[DFT-r2SCAN] Au on Ni's site in amorphous Ni55W45, mean over sites (remark: this method missed its lab check; a learned potential made the glass; some hops end in hardly any well; only 1 site gave a value; sites were chosen for an easy hop of the host's atom): activation energy of the vacancy hop relative to that of Ni itself (difference in barriers minus vacancy binding) = 0.06 eV
[RPBE on r2SCAN geometries] amorphous Ni50Zr50 with one Ni atom replaced by Na, site-averaged (remark: the same calculation in r2SCAN missed its lab check; a learned potential made the glass; only 1 site gave a value; sites were chosen for an easy hop of the host's atom): activation energy of the vacancy hop relative to that of Ni itself (difference in barriers minus vacancy binding) = -0.61 eV
[RPBE on r2SCAN geometries] amorphous Ni50Zr50 with one Ni atom replaced by Mg, site-averaged (remark: the same calculation in r2SCAN missed its lab check; a learned potential made the glass; only 1 site gave a value; sites were chosen for an easy hop of the host's atom): activation energy of the vacancy hop relative to that of Ni itself (difference in barriers minus vacancy binding) = -0.52 eV